formula  symmetry  system  functional  remark  result
HfN  Fm-3m  free-standing 0.62 nm diameter [100] nanowire, 12 atoms per repeat, as Hf6N6  PBEsol on rescaled r2SCAN geometries  this method missed its lab check on elements' work functions  Φ 2.85 eV
bixbyite In2O3  Ia-3  La on In's site, on the 24d site with 6 O neighbours at a mean 2.19 Å  DD-RSH-CAM  a further charge may be stable  highest stable charge state 1 e